{"formula": "rhombohedral V2O3", "case": "spin-unpolarized", "xc": "WC", "remark": "doubtful", "DOS near E_F (about ±0.4 eV) [states/eV per atom]": 0.948}
{"formula": "Au", "sg": "Fm-3m, no. 225", "xc": "WC", "DOS near E_F (about ±0.4 eV) [states/eV per atom]": 0.273}
{"formula": "WTe3O12", "sg": "Pm, no. 6", "case": "cell parameters taken from WMo3O12", "xc": "rVV10", "remark": "doubtful", "DOS near E_F (about ±0.4 eV) [states/eV per atom]": 0.318}
{"formula": "HfZr2NbO8", "sg": "P-4m2", "case": "+3% biaxial strain in the (110) plane", "xc": "PBEsol", "remark": "doubtful", "DOS near E_F (about ±0.4 eV) [states/eV per atom]": 0.253}